DFT results

crystal; space group; case; functional; remark; formation energy E_f [eV]
Sc2InGaO6; P-3m1, no. 164; neutral O monovacancy (VO) (next to 3 Ga and 1 Sc), 30-atom cell, from the pure elements; MACE-MPA-0 (machine-learned potential); -; 3.89
In2PAs; P3m1, no. 156; neutral interstitial In (In_i), 32-atom cell, from the pure elements; PBE+D3; doubtful: it includes the strain energy of another functional's geometry; 2.13
Y3ScIn4Al4N12; P3m1; neutral N vacancy (site 1 of 6), 24-atom cell, from the pure elements; GGA-PBEsol; -; 3.84
Ag2CuAl2; Immm, no. 71; neutral Cu monovacancy (VCu), 35-atom cell, from the pure elements; DFT-LDA; doubtful: it includes the strain energy of another functional's geometry; 0.64
Ga4NP3; P-4m2; neutral P-on-N antisite, 32-atom cell, from the pure elements; PET-OMat-S (machine-learned potential); -; -0.80
Cd2SSe; P3m1, no. 156; neutral Cd monovacancy (VCd) (next to 3 S and 1 Se), 32-atom cell, from the pure elements; MACE-MPA-0 (machine-learned potential); -; 2.56
gamma-Ge3N4; Fd-3m; neutral N vacancy, 28-atom cell, N-rich; GGA-PBE; doubtful: it includes the strain energy of another functional's geometry; 2.05
Cd5ZnO6; P-3m1, no. 164; neutral O monovacancy (VO) (site 1 of 3), 36-atom cell, from the pure elements; PBE+D3(BJ); doubtful: it includes the strain energy of another functional's geometry; 2.91